tetragonal NaAlTe₂ (I4̄2d, tetragonal)
functional: HSE
calculated minimum vertical gap between the valence and conduction bands: 3.08 eV

ZnSbF7 (Imma)
functional: HSE
calculated minimum vertical gap between the valence and conduction bands: 5.65 eV
calculated band gap with SOC: 5.65 eV